formula, symmetry, functional, formation enthalpy [eV per atom]
PtPdFe3, I4mm, PBEsol, -0.05